formula; symmetry; system; method; remark; result
AlN; P6_3mc; brittle cleavage along a (10-10) sheet of Te solutes occupying N lattice sites, wurtzite, 1.62 Te atoms/nm² (1 per 4 primitive surface cells), charge-neutral supercell, cleaved across an interlayer spacing of 1.79 Å, both faces terminated by Al and N; r²SCAN; -; "decohesion stress at 0.25 Å opening without atomic relaxation 33.0 GPa; decohesion stress at 0.45 Å opening without atomic relaxation 38.0 GPa; decohesion stress at 0.65 Å opening without atomic relaxation 35.3 GPa; decohesion stress at 0.9 Å opening without atomic relaxation 28.0 GPa; decohesion stress at 1.4 Å opening without atomic relaxation 14.1 GPa; decohesion stress at 2.2 Å opening without atomic relaxation 3.98 GPa"
TaSi2; P6_222; cleavage along the (0001) plane, C40-type, cleavage between two mixed Ta–Si planes spaced 2.19 Å apart; r²SCAN; -; "decohesion stress at 0.15 Å opening without atomic relaxation 22.0 GPa; decohesion stress at 0.3 Å opening without atomic relaxation 34.0 GPa; decohesion stress at 0.45 Å opening without atomic relaxation 38.8 GPa; decohesion stress at 0.54 Å opening without atomic relaxation 39.4 GPa; decohesion stress at 0.6 Å opening without atomic relaxation 39.2 GPa; decohesion stress at 0.8 Å opening without atomic relaxation 36.3 GPa"
Cu3Sn; Pmmn; cleavage along the (011) plane, D0a, b < c < a axis convention, cleavage at a 0.61 Å interlayer spacing, Cu outermost on each half; r²SCAN; -; "decohesion stress at 1.05 Å opening without atomic relaxation 13.6 GPa; decohesion stress at 1.4 Å opening without atomic relaxation 10.3 GPa; decohesion stress at 1.9 Å opening without atomic relaxation 6.04 GPa; decohesion stress at 2.6 Å opening without atomic relaxation 2.80 GPa; decohesion stress at 3.6 Å opening without atomic relaxation 0.68 GPa"
Mo; Im-3m; brittle cleavage along a (100) sheet of Cr solutes occupying Mo lattice sites, 2.52 Cr atoms/nm² (1 per 4 primitive surface cells), charge-neutral supercell, cleaved between atomic layers 1.58 Å apart; r²SCAN; r2SCAN probably overstates the clean faces' magnetism; "decohesion stress at 0.25 Å opening without atomic relaxation 28.9 GPa; decohesion stress at 0.45 Å opening without atomic relaxation 38.0 GPa; decohesion stress at 0.65 Å opening without atomic relaxation 40.3 GPa; decohesion stress at 0.9 Å opening without atomic relaxation 37.5 GPa; decohesion stress at 1.4 Å opening without atomic relaxation 26.2 GPa"
Cu; Fm-3m; brittle cleavage along a (100) sheet of S solutes occupying Cu lattice sites, 3.92 S atoms/nm² (1 per 4 primitive surface cells), charge-neutral supercell, cleaved between atomic layers 1.79 Å apart; r²SCAN; -; decohesion stress at 2.2 Å opening without atomic relaxation 3.82 GPa
Rh; Fm-3m; cleavage through a sheet of Ti on Rh sites in the (111) plane, 4.0 Ti per nm² or 1 per 4 primitive cells of the plane, neutral cell, cut between atomic planes 2.19 Å apart; r²SCAN; r2SCAN probably overstates the clean faces' magnetism; decohesion stress at 2.2 Å opening without atomic relaxation 5.61 GPa
TiC; Fm-3m; cleavage along the (111) plane, interlayer spacing 1.25 Å at the cut, C termination on one face and Ti on the other; r²SCAN; r2SCAN probably overstates the clean faces' magnetism; "decohesion stress at 1.9 Å opening without atomic relaxation 27.5 GPa; decohesion stress at 2.6 Å opening without atomic relaxation 5.94 GPa"
MoSi2; I4/mmm; brittle cleavage along a (001) sheet of Se solutes occupying Si lattice sites, C11b structure with 2.44 Se atoms per nm² (equivalently 1 per 4 2D primitive cells), neutral cell, separation between planes 1.33 Å apart, both cleavage faces terminated by Si; r²SCAN; -; "decohesion stress at 0.25 Å opening without atomic relaxation 23.4 GPa; decohesion stress at 0.45 Å opening without atomic relaxation 29.2 GPa; decohesion stress at 0.54 Å opening without atomic relaxation 29.7 GPa; decohesion stress at 0.65 Å opening without atomic relaxation 28.9 GPa; decohesion stress at 0.9 Å opening without atomic relaxation 23.7 GPa; decohesion stress at 1.4 Å opening without atomic relaxation 13.3 GPa"
Pt2Si; I4/mmm; cleavage along the (001) plane, interlayer spacing 1.49 Å at the cut, Si termination on one face and Pt on the other; r²SCAN; -; "decohesion stress at 1.4 Å opening without atomic relaxation 14.0 GPa; decohesion stress at 1.9 Å opening without atomic relaxation 7.06 GPa; decohesion stress at 2.6 Å opening without atomic relaxation 2.79 GPa; decohesion stress at 3.6 Å opening without atomic relaxation 0.65 GPa"
TaN; P-6m2; cleavage along a (10-10) plane decorated with O interstitials, WC-type, O at 2.95 atoms/nm² (1 per 4 primitive cells of the plane), neutral cell, cleavage between planes 1.70 Å apart, N outermost on one fracture face and Ta on the other; r²SCAN; r2SCAN probably overstates the clean faces' magnetism; "decohesion stress at 0.25 Å opening without atomic relaxation 44.4 GPa; decohesion stress at 0.45 Å opening without atomic relaxation 51.9 GPa; decohesion stress at 0.65 Å opening without atomic relaxation 48.4 GPa; decohesion stress at 0.9 Å opening without atomic relaxation 36.7 GPa; decohesion stress at 1.4 Å opening without atomic relaxation 11.1 GPa; decohesion stress at 2.2 Å opening without atomic relaxation 2.98 GPa"
PtSe2; P-3m1; cleavage along the (0001) plane, 1T polytype, cleaved between atomic planes 2.70 Å apart, Se-terminated on both sides; r²SCAN+rVV10; -; "decohesion stress at 1.05 Å opening without atomic relaxation 1.52 GPa; decohesion stress at 1.4 Å opening without atomic relaxation 1.35 GPa; decohesion stress at 1.9 Å opening without atomic relaxation 1.03 GPa; decohesion stress at 2.6 Å opening without atomic relaxation 0.63 GPa; decohesion stress at 3.6 Å opening without atomic relaxation 0.31 GPa"
AlP; F-43m; cleavage along the (111) plane, interlayer spacing 2.37 Å at the cut, Al termination on one face and P on the other; r²SCAN; -; "decohesion stress at 1.05 Å opening without atomic relaxation 19.3 GPa; decohesion stress at 1.4 Å opening without atomic relaxation 15.7 GPa; decohesion stress at 1.9 Å opening without atomic relaxation 8.02 GPa; decohesion stress at 2.6 Å opening without atomic relaxation 3.33 GPa; decohesion stress at 3.6 Å opening without atomic relaxation 0.67 GPa"